First-principles data

## La2TiIr3Si4 [C222], As substituting for Si (site 2 of 3), 1 in 12
PET-OMAD-S (machine-learned potential) results
ΔE_sub: 0.53 eV